{"formula": "Sr₂ZnReO₆", "sg": "P2₁/c, monoclinic", "xc": "HSE", "calculated E_g [eV]": 1.16}
{"formula": "K₂MnCl₂F₄", "sg": "I4/mmm, tetragonal", "xc": "r2SCAN+U", "μ_0M_s [T]": 0.18}
{"formula": "Tl3VF6", "sg": "R-3m", "xc": "r2SCAN+U", "mean V spin magnetic moment including the spin polarization it induces [Bohr magnetons]": 2}
{"formula": "La₃PdIn₁₂", "sg": "P4/mmm, tetragonal", "xc": "r²SCAN", "5s-projected electron count per In site in the occupied bands": 1.1, "indium 5s band centre (filled states only, Fermi level at zero) [eV]": -5.15, "5p-projected electron count per In site in the occupied bands": 1.8, "indium 5p band centre (filled states only, Fermi level at zero) [eV]": -2.87}